1. ordered Hf0.5Zr0.5O2 [Pc], Rh substitutional on Hf, polar orthorhombic phase, Hf and Zr in alternate (001) planes, charge 0, spin 1/2, about C1 symmetry, nucleus: Zr with 7 O at 2.08 to 2.30 Å, 3.65 Å from the atom with the most spin: HSE (remark: hardly checked against measurements for such a metal; the isotropic part is numerically unsure by about 3 MHz; the isotropic part lacks core polarization) isotropic hyperfine parameter a for zirconium-91 -6.74 MHz
2. monoclinic ZrO2, pair made of a Nb substitutional on Zr and a H interstitial defect, charge +1, spin 1/2, about C1 symmetry, nucleus: Zr with 7 O at 2.05 to 2.26 Å, 3.41 Å from the atom with the most spin: r2SCAN on HSE06 geometries (remark: hardly checked against measurements for such a metal; the isotropic part is numerically unsure by about 3 MHz; the isotropic part lacks core polarization; in a test radical the isotropic part was over 25% off the all-electron value) isotropic hyperfine parameter a for zirconium-91 -9.43 MHz
3. ZrSiO4 [I41/amd], pair made of an O vacancy and a H interstitial defect, charge -2, spin 1/2, about C1 symmetry, nucleus: Zr with 1 H at 2.02 Å and 7 O at 2.11 to 2.33 Å, 3.15 Å from the atom with the most spin: PBEsol on HSE06 geometries (remark: hardly checked against measurements for such a metal; much of the isotropic part may be the PAW potential's error; the isotropic part is numerically unsure by about 3 MHz; the orbital term is left out, and may be large; the isotropic part lacks core polarization) isotropic hyperfine parameter a for zirconium-91 -13.7 MHz
4. α-Al2O3, pair made of a N substitutional on O and a Zr substitutional on Al, charge +1, spin 1/2, about C1 symmetry, nucleus: Zr with 5 O at 1.97 to 2.17 Å and 1 N at 2.18 Å, part of the defect, 2.18 Å from the atom with the most spin: DD-PBE0 on HSE06 geometries (remark: the isotropic part is numerically unsure by about 3 MHz; the isotropic part lacks core polarization) isotropic hyperfine parameter a for zirconium-91 -42.9 MHz
5. AlN, pair made of a Be substitutional on Al and a Zr substitutional on Al, charge +1, spin 1/2, about C1 symmetry, nucleus: Zr with 5 N at 2.02 to 2.90 Å, part of the defect, 3.79 Å from the atom with the most spin: PBEsol on HSE06 geometries (remark: the isotropic part is numerically unsure by about 3 MHz; the isotropic part lacks core polarization) isotropic hyperfine parameter a for zirconium-91 0.67 MHz
6. monoclinic HfO2 [P21/c], N on O's site next to Zr on Hf's site, charge 0, spin 1/2, on the O site with 3 Hf at a mean 2.08 Å, about C1 symmetry, nucleus: Zr with 6 O at 2.04 to 2.25 Å and 1 N at 2.19 Å, part of the defect, 2.19 Å from the atom with the most spin: r2SCAN on HSE06 geometries (remark: this charge is never the stable one; the isotropic part is numerically unsure by about 3 MHz; the isotropic part lacks core polarization; in a test radical the isotropic part was over 25% off the all-electron value) isotropic hyperfine parameter a for zirconium-91 11.2 MHz